{"compound": "Mo₃S₄", "space_group": "Fmm2", "system": "spin polarisation off", "method": "r2SCAN", "mass per unit volume [g cm⁻³]": 5.31, "atomization energy per atom [eV per atom]": 4.81, "N(E_F) [per eV per atom]": 0.29, "measured": "Mo3S4 (R-3): density 5.2 g/cm³ (X-ray density from lattice parameters)"}
{"compound": "barium copper sulfide fluoride (BaCuSF)", "space_group": "Cmcm", "method": "r2SCANh", "net magnetization [μ_B/atom]": 0.00}
{"compound": "Cr2V3Se6", "space_group": "P-31m", "method": "HSE06", "computed direct band gap [eV]": 0.76}
{"compound": "Cs2TlVS4", "space_group": "I-42m", "method": "PBE", "volume [A^3/atom]": 34.0}